First-principles data

Calculations on the band of the scissor of SiH2 bonded to Cl and Ge (one mode per cell) at the reacting site after the step SiH2Cl2(g) → SiH2Cl* + Cl* (at two bonded surface atoms (bare Ge and bare Ge)) on Si(110) slab with H atoms on the remaining surface sites (1.3 nm² per periodic cell) with r2SCAN+rVV10 (remark: not checked against measurements; this method's intensities are noisy on Si and Ge, and weak ones by twofold or more; the product may have lower forms) yield an infrared intensity (per cell, field normal to the surface) of 3.8 km/mol.
Calculations on the band of the antisymmetric N-C stretch of CH3 bonded to N (mixed with the skeletal bend at Si bonded to C, two N and O; the higher in wavenumber of 2 such; one mode per cell) at the reacting site after the step O-H* + SiMe2(NMe2)2 → O-SiMe(NMe2)2* + CH4 on α-cristobalite SiO2(101) with 4.9 single silanols per nm² (1.6 nm² cell) with GGA-PBEsol (remark: not checked against measurements; the product may have lower forms) yield an infrared intensity (per cell, field normal to the surface) of 15 km/mol.